First-principles data

Al3As2Sb [P3m1], +1.5% biaxial strain in the (10-10) plane, other dimensions held
functional: PET-OMat-S (machine-learned potential)
lowest Γ-point phonon frequency excluding acoustic modes (imaginary reported as negative): 53.50 cm⁻¹

SnPN3 [Amm2]
functional: PBE+D3(BJ)
lowest Γ-point phonon frequency excluding acoustic modes (imaginary reported as negative): -82.94 cm⁻¹
mean electronic dielectric constant ε∞: 4.981
isotropically averaged refractive index n(λ → ∞): 2.232

TaZrC2 [P4/mmm], +4.5% shear strain between [001] and [110]
functional: PET-OMAD-S (machine-learned potential)
lowest Γ-point phonon frequency excluding acoustic modes (imaginary reported as negative): 184.3 cm⁻¹

NiW [P4/mmm]
functional: DFT-PBEsol
lowest Γ-point phonon frequency excluding acoustic modes (imaginary reported as negative): 174.7 cm⁻¹

1T-niobium ditelluride [P-3m1], +1.5% biaxial strain in the (0001) plane
functional: PBE+D3(BJ)
lowest Γ-point phonon frequency excluding acoustic modes (imaginary reported as negative): 112.1 cm⁻¹

ordered W0.5Mo0.5SeTe [P-6m2]
functional: rVV10
lowest Γ-point phonon frequency excluding acoustic modes (imaginary reported as negative): 21.59 cm⁻¹

GaAlO3 [R-3]
functional: PET-MAD-S 1.6+D3(BJ) (machine-learned potential)
lowest Γ-point phonon frequency excluding acoustic modes (imaginary reported as negative): 185.3 cm⁻¹

L12 Rh3Hf, at 15 GPa
functional: DFT-PBEsol
lowest Γ-point phonon frequency excluding acoustic modes (imaginary reported as negative): 154.8 cm⁻¹

Ca2ZnO2Cl2 [I4/mmm], at 5 GPa
functional: PET-OMAD-S (machine-learned potential)
lowest Γ-point phonon frequency excluding acoustic modes (imaginary reported as negative): 110.8 cm⁻¹

ordered Sn0.25Si0.25Ge0.5 [P3m1]
functional: DFT-PBE
lowest Γ-point phonon frequency excluding acoustic modes (imaginary reported as negative): 41.23 cm⁻¹

alpha-lead dioxide
functional: DFT-PBEsol
lowest Γ-point phonon frequency excluding acoustic modes (imaginary reported as negative): 77.25 cm⁻¹

Ni2PtFe [R-3m]
functional: SevenNet-l3i5 (machine-learned potential)
lowest Γ-point phonon frequency excluding acoustic modes (imaginary reported as negative): 76.62 cm⁻¹

WZrYbO6 [P4mm]
functional: PET-OMat-S (machine-learned potential)
lowest Γ-point phonon frequency excluding acoustic modes (imaginary reported as negative): -99.24 cm⁻¹

Ru2W [P-3m1], on the lattice of WMo2
functional: DFT (LDA)
lowest Γ-point phonon frequency excluding acoustic modes (imaginary reported as negative): -86.96 cm⁻¹

SnO [Pmn21], -0.5% biaxial strain in the (010) plane
functional: PBE+D3(BJ)
lowest Γ-point phonon frequency excluding acoustic modes (imaginary reported as negative): 96.02 cm⁻¹
mean electronic dielectric constant ε∞: 7.548
isotropically averaged refractive index n(λ → ∞): 2.747
observed: unstrained SnO (P4/nmm): refractive index 2.78 (at 589 nm)

In2CS [P3m1], +2% biaxial strain in the (0001) plane, other dimensions held
functional: DFT-PBEsol
lowest Γ-point phonon frequency excluding acoustic modes (imaginary reported as negative): 66.83 cm⁻¹